amorphous InGaZnO4 of low density (5.24 g/cm³), O atom (bonded to 2 In and 1 Zn; 2.82 Å from the defect) at an O vacancy holding two H (charge +2; as one H on metal and a hydroxyl; the missing O was bonded to 1 In, 1 Ga and 1 Zn; nearest metals Ga at 1.6 Å, Zn at 2.0 Å, Zn at 3.0 Å, In at 3.0 Å and In at 3.6 Å) / r²SCAN (remark: such values missed their lab check; a learned potential made the glass; the sign means little, as η is near 1) / ¹⁷O quadrupolar coupling constant C_Q: 5.59 MHz / asymmetry parameter η of the electric field gradient tensor: 0.93